We ran LAK on r2SCAN geometries on a Zn atom (neighbours O at 1.86, 1.86 and 2.01 Å; nearest metal In at 3.02 Å; 2.51 Å from the defect) at an O vacancy (charge +2; the missing O was bonded to 3 In and 1 Zn; nearest metals In at 2.4 Å, In at 2.4 Å, In at 2.5 Å, Zn at 2.5 Å and Zn at 3.2 Å) in a-InGaZnO (In:Ga:Zn = 4:1:1) (remark: such values missed their lab check; a learned potential made the glass) and found that its quadrupole coupling C_Q of ⁶⁷Zn is 49.3 MHz and its field-gradient asymmetry η is 0.69.
We ran r2SCAN+rVV10//rev-vdW-DF2 on AlBrCl2 adsorbed on Al-terminated Al3Ti(110) (remark: the same calculation in rev-vdW-DF2 missed its lab check) and found that its adsorption energy (negative if bound) is -2.19 eV and its formation energy (against Al(s), HBr(g), HCl(g) and H2(g)) is -5.31 eV.